Pd3CuIn2 [P4/mmm], (110) surface, 6.9 Å film
functional: HSE06
work function φ: 4.61 eV

FePt3Ga [C2/c], (100) surface, 4.4 Å film
functional: r²SCAN
work function φ: 4.99 eV

Al1 Ga1 Hf1(100) slab [P4/nmm, No. 129], 9.6-Å-thick slab
functional: LDA
work function φ: 4.42 eV

Au1 In1 Sb1(110) slab [F-43m, No. 216], 11.8-Å-thick slab
functional: HSE06
work function φ: 4.38 eV

Ag5 Zr1(110) slab [P4/mmm, No. 123], 4.1-Å-thick slab
functional: LDA
work function φ: 4.17 eV

NbPd [P4/mmm], (110) surface, 5.9 Å film
functional: r²SCAN
work function φ: 4.30 eV

HfTa2Ge2 [P4/mbm], (100) surface, 13.9 Å film
functional: r2SCAN+SOC
work function φ: 4.41 eV

ordered Hf1.5Zr0.5Co(110) slab [Pmc2_1, No. 26], 7.6-Å-thick slab
functional: r²SCAN
work function φ: 3.43 eV

CoPS [Pmn21], (010) surface, 8.7 Å film
functional: r2SCAN+rVV10
remark: doubtful
work function φ: 5.24 eV

Ir2 Ni1(001) slab [Pnma, No. 62], 15.8-Å-thick slab
functional: r2SCAN-L
work function φ: 5.02 eV

Co1 In2 Sc3(110) slab [P4/mmm, No. 123], 9.0-Å-thick slab
functional: r²SCAN
work function φ: 3.88 eV

Hf1 Mn3 Ta2, slab model of the (110) surface, ≈9 Å thick, Mn → Fe substitution at the outermost Mn sites
functional: PBEsol
work function φ: 4.52 eV

Sc1 Zn5 Zr2(100) slab [I4/mmm, No. 139], 4.4-Å-thick slab
functional: PBEsol
work function φ: 4.04 eV

Ag2 La1 Zn1, slab model of the (11-20) surface, ~11 Å thick, indexed on the ordered crystal's axes, outermost Ag replaced by Li
functional: r²SCAN
work function φ: 3.10 eV

Ir4 Mn1(001) slab [I4/m, No. 87], 7.6-Å-thick slab
functional: HSE06
remark: not the ground state
work function φ: 5.07 eV

Mg5 Pd6 Sn1(001) slab [P2/m, No. 10], 13.2-Å-thick slab
functional: r2SCAN+rVV10
work function φ: 4.24 eV

In1 Sc1 Zn1(11-20) slab [P6_3mc, No. 186], 6.7-Å-thick slab
functional: HISS
work function φ: 4.35 eV

Ru2 Si1, slab model of the (010) surface, ≈8 Å thick, Ru → W substitution at the outermost Ru sites
functional: vdW-DF2
work function φ: 4.99 eV

Zr2MnRh, (110) film, about 11 Å thick
functional: r²SCAN
remark: doubtful
work function φ: 3.83 eV

Al1 Ba1 Mg1 Pd1(11-20) slab [R3m, No. 160], 8.9-Å-thick slab
functional: mBEEF
work function φ: 2.98 eV

Bi1 Te1 Y2(11-20) slab [R-3m, No. 166], 4.4-Å-thick slab
functional: SG4
work function φ: 3.24 eV

Al4 Co1 Ti1(010) slab [Amm2, No. 38], 7.8-Å-thick slab
functional: PBEsol
work function φ: 4.34 eV

Ag1 Pd2 Sn2(10-10) slab [P-3m1, No. 164], 11.8-Å-thick slab
functional: r²SCAN
work function φ: 4.57 eV

Ge3 Ti2 Zn1(010) slab [Amm2, No. 38], 5.5-Å-thick slab
functional: SG4
remark: doubtful: the cells may differ in a second way, such as a distortion that only some of them made, so their differences needn't come from the stated change
work function φ: 4.37 eV